Q: What does r2SCAN-D4//ωB97X-D3(BJ) give for the pre-reaction complex of the gas-phase ligand exchange MoOCl4 + AlH3 → MoH(O)Cl3 + AlH2Cl (in the singlet electronic state) (remark: not checked against measurements)?
A: The enthalpy relative to the separated reactants at 298 K is -86.3 kJ/mol.